Calculated properties

crystal	case	theory	remark	change in conduction band offset at the top electrode relative to the stoichiometric interface [eV]
CoSi2(001)/Pca2_1-Hf0.5Zr0.5O2(001)/CoSi2(001) junction in short circuit with Si termination of both electrodes	8 cation planes thick, ordered alloy, fluorite-type CoSi2 strained to fit the film, abrupt single-domain model, polarization counted from cubic fluorite, with 1/2 O added for each outermost cation at its top interface, polarized toward the top interface	r2SCAN+rVV10	not checked against measurements; the electrode is strained by up to 5.1%	-0.47
short-circuited W(110)/Pca2_1-Hf0.5Zr0.5O2(001)/W(110) heterostructure	8 cation planes thick, ordered alloy, bcc W strained to fit the film, abrupt single-domain model, polarization counted from cubic fluorite, with Zr in place of all the outermost cations at its top interface, polarized away from the top interface	LDA on r2SCAN+rVV10 geometries	not checked against measurements	0.05
short-circuited Mo(110)/Pca2_1-Hf0.5Zr0.5O2(001)/Mo(110) heterostructure	8 cation planes thick, ordered alloy, bcc Mo strained to fit the film, abrupt single-domain model, polarization counted from cubic fluorite, with Zn in place of all the outermost cations and 1 O removed for each outermost cation at its top interface, polarized away from the top interface	PBEsol on r2SCAN+rVV10 geometries	not checked against measurements	0.78